Simulation summary

orthorhombic Cd₂ZnGa₃As₃S₃ (Pmm2), donors: 5, acceptors: 5, bias: 0.3
functional: Kwant, on bands from HSE06 with spin-orbit coupling
tunneling current density at 0.3 V reverse bias: 5.4 log₁₀ of A/cm²
area-specific tunnel resistance at V = 0: -5.3 log₁₀ of Ω cm²
J_peak (forward tunnelling): 3.9 log₁₀ of A/cm²

triclinic SbSeS₅ (P1)
functional: Kwant, on bands from HSE06 with spin-orbit coupling
tunneling current density at 0.3 V reverse bias: -5.1 log₁₀ of A/cm²